First-principles data

According to RPBE on r²SCAN geometries, one impact of a neutral 15 eV Ar atom on bare Si(100), with buckled dimers (p(2×2)) (incident along the normal, aimed at a point 0.1 Å from the middle of the widest gap between the top atoms, on a line that passes 2.00 Å from Si 1.4 Å below the top and 0.10 Å from Si 2.7 Å below the top, slab at 0 K, at the moment of the greatest force on the projectile) (remark: not checked against measurements; one trajectory, not a mean) has a potential energy with respect to the substrate at rest and the projectile at infinite separation of 9.72 eV.